compound & symmetry & system & method & result \\
\hline
ZnIn$_{2}$SnO$_{6}$ & Ibca & (111) slab & band alignment in G0W0 (on r2SCAN's bands) & quasiparticle ionisation energy (IE) from G_0W_0 8.13 eV \\
orthorhombic LaScO$_{3}$ & - & (100) slab & band alignment in G0W0 (on r2SCAN's bands) & quasiparticle ionisation energy (IE) from G_0W_0 7.33 eV; electron affinity χ at the G_0W_0 level 0.33 eV; conduction-band margin for H₂ generation at pH 7 from one-shot GW 3.69 eV; OER overpotential χ(O₂) supplied by the G₀W₀ valence band edge at pH 7 2.07 eV; lesser of the water reduction and oxidation margins at pH 7 from G_0W_0 band edges of the most stable face 2.07 eV \\